FeBi2Se4, freestanding sheet, in-plane strain: +6%, biaxial; WC; work function: 5.13 eV
HfNbSe4, sheet; r2SCAN meta-GGA; work function: 5.08 eV
CuAlAsI, freestanding sheet, in-plane strain: +1.2%, biaxial; PBE+D3(BJ) (remark: doubtful); work function: 4.19 eV
Ga2Sb2SeS2Te3, sheet; DFT-LDA; work function: 5.31 eV
TiSe2 (titanium diselenide), freestanding sheet; DFT (PBEsol); work function: 5.34 eV
TaSnS2Se2, freestanding sheet; DFT (PBE) (remark: doubtful); work function: 5.33 eV
TiMoTe4, freestanding sheet, lattice parameters set to WMoTe4 values; DFT (PBEsol); work function: 4.94 eV
TiSeTe, freestanding sheet; DFT (PBEsol); work function: 5.23 eV
WS2, sheet, +1.5% uniaxial strain in its plane, at right angles to a shortest lattice vector; DFT (PBE); work function: 5.59 eV
TaS2 (tantalum(IV) sulfide), freestanding sheet; r2SCAN meta-GGA; work function: 6.04 eV
WReS4, sheet; DFT (PBE); work function: 4.31 eV
ZrSnSe4, freestanding sheet; DFT (PBEsol); work function: 5.83 eV
ordered Hf0.5Zr0.5BiI0.5Cl0.5, freestanding sheet; DFT (PBEsol); work function: 4.38 eV
ordered ReS0.5Se1.5, freestanding sheet; r2SCAN+rVV10 (remark: doubtful); work function: 4.59 eV
SnMoS4, sheet, +2% biaxial strain in its plane; DFT (PBEsol); work function: 6.04 eV
ZrMoSe4, sheet, +0.5% uniaxial strain in its plane, at right angles to a shortest lattice vector; DFT (PBE) (remark: doubtful: the cell may not be fully relaxed); work function: 5.61 eV
TaPtS3Se, freestanding sheet, in-plane strain: +1%, biaxial; DFT (PBE); work function: 4.90 eV
WAsBr, freestanding sheet, in-plane strain: +1%, biaxial; DFT-LDA; work function: 4.65 eV
NdLaBr4, freestanding sheet, in-plane strain: +1.5%, biaxial; RPBE; work function: 3.96 eV
NbMoS3Se, freestanding sheet, uniaxial Δa/a0 = +1.5%, with a the shortest lattice vector; DFT (PBE) (remark: doubtful); work function: 5.98 eV
FeS, sheet, +1.5% uniaxial strain in its plane, at right angles to a shortest lattice vector; r2SCAN meta-GGA; work function: 4.91 eV
NaGaSe2, freestanding sheet, lattice parameters set to InGaSe2 values; DFT-LDA (remark: doubtful); work function: 5.09 eV
Ta3Se2S4, sheet; r2SCAN meta-GGA; work function: 5.83 eV
ZrTe5 (zirconium pentatelluride), freestanding sheet, in-plane strain: +2.25%, biaxial; r2SCAN meta-GGA; work function: 4.62 eV
GeSe2 (germanium diselenide), freestanding sheet; DFT-LDA; work function: 5.69 eV
Y2CNIBr, freestanding sheet; DFT-LDA (remark: doubtful); work function: 4.86 eV
SnSeTe, freestanding sheet, in-plane strain: +3.6%, biaxial; DFT (PBEsol) (remark: doubtful); work function: 5.32 eV
ZrPtSe3Te, freestanding sheet, in-plane strain: +1%, biaxial; DFT (PBE); work function: 4.43 eV
SnCuO2, freestanding sheet; DFT (PBE) (remark: doubtful); work function: 5.10 eV
GeSSe, freestanding sheet; DFT (PBEsol) (remark: doubtful); work function: 5.90 eV
GeGa2Te4, sheet; DFT (PBEsol) (remark: doubtful); work function: 4.89 eV
C (carbon), freestanding sheet, in-plane strain: +0.8%, biaxial; DFT (PBEsol) (remark: doubtful); work function: 4.38 eV